{"formula": "dissociation of gaseous AsO(OH) into AsO and OH", "xc": "PBE0-D3(BJ)//ωB97X-D3(BJ)", "remark": "not checked against measurements", "D_0 [eV]": 3.87}
{"formula": "(011̄2) surface of α-AlF₃ at its pentacoordinate site", "case": "ligand transfer F* + SiCl2(CH3)2 → Cl* + SiFCl(CH3)2, which hands Cl to a top Al atom (originally bonded to 5 F), 1.92 nm² slab cell", "xc": "RPBE//r2SCAN+rVV10", "remark": "r2SCAN+rVV10 missed its lab check on barriers; the ligand ends on another atom", "max_(i<j) (E_j − E_i) along the reaction path, including desorption [eV]": 0.64}
{"formula": "Cl-terminated Si(111) with one Cl per top-layer Si atom", "case": "etch step (*Si)2SiCl2 + F2(g) → (*Si)SiCl2F + *SiF (F2 breaking the Si-Si back bond; once the site has reacted with 1 Cl2), 1.15 nm² slab cell", "xc": "r2SCAN+rVV10", "remark": "not checked against measurements; an adsorbed atom starts beneath the surface; includes the strain of a crowded layer; other bonds change too", "E(product) − E(separated reactants) [eV]": -7.67}
{"formula": "the aqueous oxidation of the Si-Si bond of SiH(GeH3)(SiH3)-SiH3 (a cluster model of SiGe) by HO2⁻", "case": "3 further explicit waters, etchant at 1 mol/L, multistep oxidation", "xc": "PBE0-D3(BJ)/SMD//B3LYP-D4", "remark": "this method missed its lab check; the vibrations don't confirm a saddle", "G(TS1) − G(separated reactants) for Si–O formation at 25 °C [kJ/mol]": 39.3}
{"formula": "Ru(0001) (clean surface)", "case": "Cl atom (bonded to H, and to Ru of the surface) of intact adsorbed HCl, adsorbed at an areal density of 0.99/nm²", "xc": "RPBE ΔSCF on r2SCAN+rVV10 geometries", "remark": "not checked against measurements; at best metastable, as a reacted form is lower", "Cl 2p3/2 XPS chemical shift referenced to Cl bonded to H in the free HCl molecule after addition of the adsorbate-free surface's work function [eV]": -2.09}
{"formula": "gaseous As(vinyl)3⁺", "case": "doublet, cation of: trivinylarsine", "xc": "ωB97X-D3(BJ)", "energy of zero-point vibrations [eV]": 3.497}
{"formula": "rutile germanium dioxide", "sg": "No. 136", "case": "Ag_Ge defect, most stable configuration of each charge state", "xc": "HSE06", "remark": "the supercell may bias an open shell's anisotropy; not checked against measurements", "hydrostatic strain-induced shift in formation energy for charge state q = -1 at ΔV/V = -1.5%, with E_F at the valence band maximum [meV]": 229, "hydrostatic strain-induced shift in formation energy for charge state q = -1 at ΔV/V = +1.5%, with E_F at the valence band maximum [meV]": -220, "ΔE_form (-2% biaxial strain, (001) plane, q = -1, E_F at VBM) [meV]": 352, "ΔE_form (+2% biaxial strain, (001) plane, q = -1, E_F at VBM) [meV]": -251, "change in defect formation energy at -1% strain under uniaxial stress along [100], charge state -1, Fermi level at the VBM [meV]": 45, "change in defect formation energy at +1% strain under uniaxial stress along [100], charge state -1, Fermi level at the VBM [meV]": -38}
{"formula": "amorphous InGaZnO₄ with a low mass density of 5.53 g cm⁻³", "case": "In atom (bonded to 5 O; 3.64 Å from the defect) at an O vacancy holding one H (charge +1; as H on metal; the missing O was bonded to 1 In and 2 Ga; nearest metals Ga at 1.8 Å, Ga at 1.8 Å, In at 2.2 Å, Zn at 3.4 Å and In at 3.4 Å)", "xc": "r2SCAN", "remark": "not checked against measurements; a learned potential made the glass; without the cell's charged background, about 0.2 eV higher per unit of positive charge; with the core hole its sign may differ", "initial-state chemical shift of the In 1s binding energy from its mean in the defect-free film [eV]": -0.28, "In 1s binding energy shift in the initial-state approximation, relative to the same atom without the defect [eV]": 0.01}